Calculated properties

Crystal	Symmetry	System	Theory	Result	experimental value
hexagonal TiRh2	P63/mmc	-	HSE06 hybrid DFT	cell volume per atom 14.1 Å³/atom	-
TaNiGa	P-6m2	-	r2SCAN meta-GGA	cell volume per atom 14.1 Å³/atom	-
Rb2Sr2AsSb	P4mm	-	M06	calculated minimum direct band gap 2.297 eV	-
orthorhombic PbCl2	-	at 4 GPa	r2SCAN meta-GGA	VRH shear modulus G 16.76 GPa; Hill-averaged Young's modulus 45.52 GPa; Poisson's ratio (Hill) 0.358; speed of sound (longitudinal, polycrystalline) 3.443 km s⁻¹; isotropic aggregate VS 1.618 km s⁻¹	PbCl2 (orthorhombic, Pnma) at ambient pressure: shear modulus 10.24 GPa (298 K, Hill average of single-crystal constants, Brillouin scattering elastic constants), Poisson's ratio 0.342 (single crystal, 298 K, isotropic Hill average from single-crystal elastic constants, Brillouin scattering), longitudinal speed of sound 2.698 km/s (single crystal, 298 K, isotropic Hill average from single-crystal elastic constants, Brillouin scattering), transverse speed of sound 1.323 km/s (single crystal, 298 K, isotropic Hill average from single-crystal elastic constants, Brillouin scattering)
Cu3Au-type MnNi3	-	+2% uniaxial strain along [001], other dimensions held	r2SCAN meta-GGA	net magnetic moment μ 1.40 μB/atom	unstrained Ni0.75Mn0.25 (Pm-3m): saturation moment per atom 1.02 μB (atomically ordered)
triclinic Sn3Pb5O12	P1	-	DD-r2SCANH+SOC	calculated band gap 1.98 eV	-
rhombohedral BaCuZn2	R-3m	-	HSE06 hybrid DFT	cell volume per atom 24.6 Å³/atom	-
Cr3N	P6322	-4.5% biaxial strain in the (0001) plane	DFT-LDA	average DOS within approximately ±0.2 eV of the Fermi level 0.890 states/eV per atom; strain energy per atom 68.52 meV/atom; average in-plane stress (tensile positive) -26.06 GPa	-
cubic Hf3GeO8	P-43m	-	PET-OMAD-S+D3(BJ) (machine-learned potential)	cell volume per atom 10.4 Å³/atom	-
tetragonal RuPtCuAl3	I4/mmm	-	TM	average DOS within approximately ±0.4 eV of the Fermi level 0.242 states/eV per atom	-
tetragonal CsRbS	P42/mmc	-	mBJ	calculated minimum direct band gap 4.331 eV	-
cubic CaAgLaGa	F-43m	-	PET-OMat-S (machine-learned potential)	VRH shear modulus G 21.58 GPa; Hill-averaged Young's modulus 56.00 GPa; c11 65.37 GPa; c12 36.34 GPa; c44 28.16 GPa; Poisson's ratio (Hill) 0.297	-